Calculated properties

Q: What does r2SCAN give for orthorhombic Sc2ZrN3 (space group Immm, no. 71)?
A: The elongation of the equilibrium shape is 1.01, the flatness of the equilibrium shape is 1, the mean surface energy of the equilibrium shape is 1.48 J/m², the formation energy of a 5 nm particle is -1.986 eV per atom and the sphericity of the equilibrium shape is 0.81.

Q: What does r²SCAN+rVV10 give for PtCu2 (space group I41/amd)?
A: The elongation of the equilibrium shape is 1, the flatness of the equilibrium shape is 1.007, the mean surface energy of the equilibrium shape is 2.11 J/m², the formation energy of a 5 nm particle is 0.059 eV per atom and the sphericity of the equilibrium shape is 0.94.